Computed values

ordered CuAl$_{0.5}$In$_{0.5}$O$_{2}$ (space group #156), 2 + 2 superlattice | PBE (remark: doubtful) | density of states N(E) averaged over approximately E$_{F}$ ± 0.4 eV 0.473 states/eV per atom | degree of spin polarisation around E$_{F}$ -15.20 %
ordered Ta$_{0.5}$Nb$_{0.5}$WS$_{2}$Se$_{2}$ (space group #6), 2 + 2 superlattice | PBE+D3(BJ) | density of states N(E) averaged over approximately E$_{F}$ ± 0.4 eV 0.449 states/eV per atom
Pd$_{3}$CoS$_{2}$Te$_{2}$ (space group #156) | AM05 (remark: doubtful: the average over energy may be far from the value at the Fermi level itself, and can even change the other way) | density of states N(E) averaged over approximately E$_{F}$ ± 0.4 eV 0.661 states/eV per atom
TaV (space group Cmmm), 3 + 3 superlattice | PBE | density of states N(E) averaged over approximately E$_{F}$ ± 0.4 eV 1.344 states/eV per atom | directionally averaged bare plasma frequency 6.189 eV | directionally averaged resistivity–mean free path product 5.869 10⁻¹⁶ Ω m²
SrLaPd$_{4}$Ge$_{4}$ (space group #123), 1 + 1 superlattice | PBEsol | density of states N(E) averaged over approximately E$_{F}$ ± 0.4 eV 0.592 states/eV per atom
FeCoNi (space group #107) | PBEsol | density of states N(E) averaged over approximately E$_{F}$ ± 0.4 eV 1.108 states/eV per atom | degree of spin polarisation around E$_{F}$ -52.50 % | largest local spin magnetic moment μ$_{spin}$ 2.496 μ_B
FeCoPt$_{3}$PdNi$_{2}$ (space group #25), 1 + 1 superlattice | PBE | density of states N(E) averaged over approximately E$_{F}$ ± 0.4 eV 1.156 states/eV per atom | degree of spin polarisation around E$_{F}$ -52.44 % | largest local spin magnetic moment μ$_{spin}$ 3.095 μ_B
hcp iridium (space group #194) | PBE | density of states N(E) averaged over approximately E$_{F}$ ± 0.4 eV 1.189 states/eV per atom
Co4Mn2TiSb (space group P4/mmm), 1 + 1 superlattice | PBE | density of states N(E) averaged over approximately E$_{F}$ ± 0.4 eV 0.415 states/eV per atom | degree of spin polarisation around E$_{F}$ 29.42 % | largest local spin magnetic moment μ$_{spin}$ 3.459 μ_B
Mg$_{3}$Sn$_{3}$S$_{4}$Se$_{2}$ (space group #10), 1 + 1 superlattice | r²SCAN | density of states N(E) averaged over approximately E$_{F}$ ± 0.4 eV 0.049 states/eV per atom
FeZnSb2 (space group P-3m1) | PBE | density of states N(E) averaged over approximately E$_{F}$ ± 0.4 eV 0.795 states/eV per atom | degree of spin polarisation around E$_{F}$ -46.02 % | largest local spin magnetic moment μ$_{spin}$ 1.015 μ_B
ordered Zr$_{0.5}$Ti$_{0.5}$MoN$_{2}$ (space group #25), 2 + 2 superlattice | r²SCAN | density of states N(E) averaged over approximately E$_{F}$ ± 0.4 eV 0.480 states/eV per atom
NbWSe2S2 (space group P3m1), 4 + 4 superlattice | GFN1-xTB (tight binding) | density of states N(E) averaged over approximately E$_{F}$ ± 0.4 eV 0.558 states/eV per atom
MnAlSi (space group #129) | rSCAN | density of states N(E) averaged over approximately E$_{F}$ ± 0.4 eV 0.363 states/eV per atom | degree of spin polarisation around E$_{F}$ -17.30 % | largest local spin magnetic moment μ$_{spin}$ 1.909 μ_B
AgCuNiIn (space group P4/mmm), 1 + 1 superlattice | PBE | density of states N(E) averaged over approximately E$_{F}$ ± 0.4 eV 0.485 states/eV per atom
C15 HfV$_{2}$ (space group #227) | SCAN | density of states N(E) averaged over approximately E$_{F}$ ± 0.4 eV 2.050 states/eV per atom